DFT results

| Compound | System | Method | Remark | Electron affinity (from the bulk band edge, polarization's positive face) [eV] | Electron affinity (from the bulk band edge, polarization's negative face) [eV] |
|---|---|---|---|---|---|
| a free-standing (011) film of 6 cation layers cut from polar orthorhombic (Pca21) HfO2 | polar axis c, with 1 × (OH⁻ added on the positive face and H⁺ added on the negative face) per 37 Å² cell | HSE06 on r2SCAN+rVV10 geometries | not checked against measurements; sensitive to the arrangement of H; the k-mesh can miss a band edge | 2.10 | 0.76 |